[Cd(OH)2(H2O)3] (solvent: water), distorted square-based pyramidal, singlet spin state
functional: ωB97M-V/SMD//B3LYP-D4 with no outer waters
cadmium–hydroxo Wiberg bond order (WBO): 0.27
minimum cadmium–water Wiberg bond index: 0.06
maximum Cd–OH₂ Wiberg bond index: 0.07